Calculated properties

With BEEF-vdW, we obtain for CdZn2O3 [P3m1] (+2.25% biaxial strain in the (10-10) plane) a V/N of 14.3 Å3/atom. Calculations on Pt5InGe [#123] with PBEsol yield an electronic density of states near the Fermi level (within about 0.2 eV) of 0.472 states/eV per atom, a G_VRH of 73.39 GPa, a Young's modulus E in the Hill approximation of 198.0 GPa, a C11 of 292.8 GPa, a C12 of 197.1 GPa and a C13 of 173.4 GPa. Calculations on Nb3Si2 [#127] with N12 yield a V/N of 15.8 Å3/atom. Calculations on Fe2PtNiN [P4/mmm] with MACE-MPA-0 (machine-learned potential) yield a heat of formation of -0.19 eV atom⁻¹. Calculations on SrPtZnAs2 [I-4m2] with PET-MAD-S 1.6 (machine-learned potential) yield a K0 of 58 GPa. Calculations on V2Ir3Hg [#123] with PET-OMAD-S (machine-learned potential) yield a G_VRH of 69.06 GPa, a Young's modulus E in the Hill approximation of 188.0 GPa, a C11 of 367.8 GPa, a C12 of 122.0 GPa, a C13 of 188.0 GPa and a C33 of 304.3 GPa. Calculations on chalcopyrite CuBS2 with HSE06 yield a V/N of 14.1 Å3/atom. Calculations on HgScAu [P-62m] with r2SCAN yield a lattice parameter a of 7.766 Å, a length of lattice vector c of 3.460 Å, a D_calc of 12.20 g cm⁻³, an average nearest-neighbor distance of 2.851 Å and a minimum nearest-neighbour distance for Au of 2.798 Å. Calculations on WAg5Zn4 [#123] with HSE06 yield an electronic density of states near the Fermi level (within about 0.2 eV) of 0.307 states/eV per atom. With PBEsol+SOC, we obtain for NpNi2Ge2 [#123] (remark: doubtful: the result may owe much to the strain of another method's geometry) an electronic density of states near the Fermi level (within about 0.4 eV) of 1.572 states/eV per atom. With MS-B86bl, we obtain for Ba4Ga3Pb [#25] (lattice parameters set to Ba4Ga3Ge values) a calculated band gap Eg of 0.00 eV. Calculations on LaSc6GaN8 [C2/m] with HSE06 yield a calculated band gap Eg of 0.65 eV. With r2SCAN, we obtain for Ge6SSe3Te2 [#156] (+3% (0001) biaxial strain) a V/N of 25.0 Å3/atom. Calculations on GaAlPAs [Pmm2] (-2% biaxial strain in the (001) plane) with PBEsol yield a static εr of 12.3. With HSE06, we obtain for Cu2MnGaSe4 [I-42m] a largest on-site spin moment of 4.305 Bohr magnetons. With r2SCAN+D3(BJ), we obtain for C6Cl4S4 [#14] (uniaxial [001] strain of +1.2%) a lattice parameter a of 8.952 Å, a b of 3.821 Å, a length of lattice vector c of 16.57 Å, a D_calc of 2.023 g cm⁻³, an average nearest-neighbor distance of 1.561 Å and a shortest center-to-vertex distance in the S coordination polyhedron of 1.745 Å.